{"compound": "ordered Zn0.75Cd0.25S0.25Te0.75", "space_group": "R3m", "method": "HSE06", "formation energy referenced to the P-43m phases of Cd4STe3 and Zn4STe3 [meV per atom]": 10.26}